When a neutral gallium vacancy defect (site 3 of 3) in Al2Ga3N4P (space group Cm) (calculated in a cell of 30 atoms) is calculated with HSE06, the computed widest band gap in the vicinity of the Fermi level is 0.850 eV, the computed ε(lowest unoccupied) − ε(highest occupied) is 0.850 eV and the total spin magnetic moment of the cell is 1 μ_B.
When BaB6 (space group Pm-3m) is calculated with r2SCAN, the formation enthalpy is -0.5 eV/atom. In experiments on BaB6 (Pm-3m), the formation enthalpy is -79.6 kcal/mol (298 K).
We ran optB86b-vdW on the RuNb3 (1 1 0) surface (space group Cmcm) (10.4 Å slab) (remark: doubtful: it includes the strain energy of another functional's geometry) and found that its surface energy γ is 3.1 J/m2.
When silicon incorporated on the phosphorus sublattice in a sheet of CrPO5 (1 out of 4) is calculated with HSE12s (remark: doubtful: differences from other cells or methods may come from unequal k-meshes, smearings or other settings), the computed widest band gap in the vicinity of the Fermi level is 2.718 eV, the computed ε(lowest unoccupied) − ε(highest occupied) is 0.713 eV and the highest spin magnetic moment among all atomic sites is 1.058 μ_B.